{"formula": "monoclinic Al4GaInN6", "sg": "Cm", "case": "-0.75% uniaxial strain along [010]", "xc": "DFT-PBEsol", "unit cell dimension a [Å]": 11.71, "b [Å]": 3.162, "lattice constant c [Å]": 7.600, "mass density [g cm⁻³]": 4.598, "average nearest-neighbor distance ⟨dNN⟩ [Å]": 1.912, "distance from nitrogen to the closest atom in its first coordination shell [Å]": 1.864}
{"formula": "monoclinic Bi2Na3", "sg": "C2/c", "case": "+2.4% uniaxial strain along [100]", "xc": "DFT-PBEsol", "unit cell dimension a [Å]": 8.695, "b [Å]": 8.780, "lattice constant c [Å]": 8.096, "mass density [g cm⁻³]": 5.366, "average nearest-neighbor distance ⟨dNN⟩ [Å]": 3.188, "distance from sodium to the closest atom in its first coordination shell [Å]": 3.231}
{"formula": "TiTaNi2Si4", "sg": "P2/m", "xc": "DFT-PBE", "unit cell dimension a [Å]": 4.505, "b [Å]": 3.459, "lattice constant c [Å]": 7.059, "mass density [g cm⁻³]": 6.922, "average nearest-neighbor distance ⟨dNN⟩ [Å]": 2.440, "cell angle beta (conventional cell) [deg]": 90.24}
{"formula": "tetragonal Al2NiMn", "sg": "P4/mmm", "xc": "DFT-PBEsol", "unit cell dimension a [Å]": 4.053, "lattice constant c [Å]": 2.886, "mass density [g cm⁻³]": 5.870, "average nearest-neighbor distance ⟨dNN⟩ [Å]": 2.488}
{"formula": "hexagonal Al3Zr4C6", "sg": "P6_3/mmc", "xc": "DFT-PBEsol", "unit cell dimension a [Å]": 3.332, "lattice constant c [Å]": 32.82, "mass density [g cm⁻³]": 5.449, "average nearest-neighbor distance ⟨dNN⟩ [Å]": 2.162}
{"formula": "famatinite Cu3SbS4", "xc": "DFT-r2SCAN", "unit cell dimension a [Å]": 5.371, "lattice constant c [Å]": 10.74, "mass density [g cm⁻³]": 4.724, "average nearest-neighbor distance ⟨dNN⟩ [Å]": 2.307, "distance from sulfur to the closest atom in its first coordination shell [Å]": 2.287, "largest S–ligand distance in the first coordination shell [Å]": 2.439, "experiment": "a = 5.38 Å (298 K), density 4.66 g/cm³ (famatinite, calculated from X-ray cell)"}
{"formula": "rhombohedral ZrPbO3", "sg": "R3m", "xc": "DFT-PBE", "unit cell dimension a [Å]": 5.935, "lattice constant c [Å]": 7.407, "mass density [g cm⁻³]": 7.638, "average nearest-neighbor distance ⟨dNN⟩ [Å]": 2.124, "experiment": "ZrPbO3 (Pbam): density 8.3 g/cm³"}
{"formula": "monoclinic Al3Ga2In3P8", "sg": "Cm", "case": "+0.75% biaxial strain in the (001) plane", "xc": "DFT-r2SCAN", "unit cell dimension a [Å]": 26.25, "b [Å]": 4.004, "lattice constant c [Å]": 6.868, "mass density [g cm⁻³]": 3.753, "average nearest-neighbor distance ⟨dNN⟩ [Å]": 2.400, "distance from aluminum to the closest atom in its first coordination shell [Å]": 2.354}
{"formula": "CuPt-ordered In0.5Ga0.5Sb", "case": "-0.8% biaxial strain in the (0001) plane", "xc": "DFT-PBE", "unit cell dimension a [Å]": 4.498, "lattice constant c [Å]": 22.34, "mass density [g cm⁻³]": 5.450, "average nearest-neighbor distance ⟨dNN⟩ [Å]": 2.727, "distance from antimony to the closest atom in its first coordination shell [Å]": 2.686, "largest Sb–ligand distance in the first coordination shell [Å]": 2.855}
{"formula": "CuSb4AlTe8", "sg": "C2/m", "case": "+1% uniaxial strain along [010]", "xc": "rev-vdW-DF2", "unit cell dimension a [Å]": 26.74, "b [Å]": 4.282, "lattice constant c [Å]": 7.294, "mass density [g cm⁻³]": 6.383, "average nearest-neighbor distance ⟨dNN⟩ [Å]": 2.900, "distance from antimony to the closest atom in its first coordination shell [Å]": 2.916}
{"formula": "orthorhombic SnTeO4", "sg": "Cmmm", "case": "at 15 GPa", "xc": "DFT-PBEsol", "unit cell dimension a [Å]": 6.745, "b [Å]": 6.760, "lattice constant c [Å]": 3.259, "mass density [g cm⁻³]": 6.934, "average nearest-neighbor distance ⟨dNN⟩ [Å]": 2.042, "distance from tellurium to the closest atom in its first coordination shell [Å]": 2.108}
{"formula": "tetragonal AgMn3N", "sg": "P-4m2", "case": "-1.5% biaxial strain in the (001) plane", "xc": "DFT-PBE", "unit cell dimension a [Å]": 3.945, "lattice constant c [Å]": 3.920, "mass density [g cm⁻³]": 7.802, "average nearest-neighbor distance ⟨dNN⟩ [Å]": 2.119, "distance from manganese to the closest atom in its first coordination shell [Å]": 1.960, "largest Mn–ligand distance in the first coordination shell [Å]": 1.974}